Simulation summary

## Ag16In15OsTe24Se8 in P1, No. 1
r²SCAN+rVV10 results
energy of formation: -0.31 eV/atom

## A15 Nb3Pt(1 1 1) surface
r2SCAN results
surface energy: 2.57 J/m2

## Co7Ni3 in Amm2, No. 38
r2SCAN results
energy of formation: -0.01 eV/atom

## rhombohedral LaWN3(01-12) surface
r2SCAN results
remark: may be polar
surface energy: 1.70 J/m2